Computed values

methyl-terminated amorphous SiO2 with residual OH (2.8 Si-CH3 and 1.4 OH per nm²), a model of SiOCH, reaction O-H* + AlH3(NMe3) → O-AlH2(NMe3)* + H2 (AlH3(NMe3) = trihydrido(trimethylamine)aluminium), 1.45 nm² cell
functional: optB88-vdW//r2SCAN+rVV10
remark: r2SCAN+rVV10 missed its lab check on barriers; one patch of a glass that a learned potential made; the slab may have a lower form
activation barrier relative to the adsorbed state: 0.56 eV
ETS − E(separated reactants): -0.39 eV

Si(001)-(2×1) with all other surface sites capped by H, reaction P(SiH3)3(g) → P(SiH3)2* + SiH3* (dissociative adsorption) at the two atoms of one dimer (bare Si and bare Si), 2.36 nm² cell
functional: HSE06-D3(BJ)//r2SCAN+rVV10 with a ωB97M-V cluster correction
remark: r2SCAN+rVV10 missed its lab check on barriers
Ea from the adsorbed state: 0.47 eV
saddle-point energy relative to the separated reactants: -1.14 eV
barrier for the reverse reaction: 1.73 eV